Calculated properties

Within PBEsol on r²SCAN geometries, Zn-for-Ti substitution in amorphous Ti₄₂Si₈N₅₀ (mean over sites) (remark: not checked against measurements; a learned potential made the glass; other atoms move most in some hops; sites were chosen for an easy hop of the host's atom) is found to have a ΔQ relative to Ti self-diffusion (ΔEm − Eb, vacancy mechanism, Eb > 0 for attraction) of -1.02 eV.